Simulation summary

According to B3LYP-D4/C-PCM, the reaction intermediate of Si-N bond cleavage by OH⁻ ions in water for Si(OH)3-NHSiF3, a molecular cluster model of silicon nitride (3 further explicit waters, etchant at 1 mol/L, associative path; at this point: adduct) has a Si-N distance (bond to the leaving group) of 1.845 Å.
According to RPBE//rev-vdW-DF2, the surface reaction MoO2I2_ads → MoOI2_ads + O_ads on tetragonal MoSi2(110) terminated by both Mo and Si atoms (remark: it probably has a faster way to split; no saddle, as the path falls straight to the products) has an energy of the proposed path's top above the adsorbed reactant of 0.10 eV and an energy of the proposed path's top relative to the gas-phase reactant of -2.37 eV.
According to r2SCAN+rVV10//rev-vdW-DF2, AlH3(N(CH3)3) adsorbed on Al-terminated θ-CuAl2(001) precovered with 1.1 iPr-amd per nm² (1.83 nm² cell, iPr-amd: N,N'-diisopropylacetamidinate) (remark: the same calculation in rev-vdW-DF2 missed its lab check on clean surfaces; the clean surface's cell may differ in width) has a change in adsorption energy from the clean surface (positive if weaker) of 0.36 eV.
According to r2SCAN with semicore states, a Ga atom (bonded to 5 O at 1.86 to 1.99 Å) in a-InGaO (In:Ga = 1:1) (defect-free, quenched sample 6) (remark: such values missed their lab check; a learned potential made the glass) has a quadrupole coupling C_Q of ⁷¹Ga of 24.9 MHz.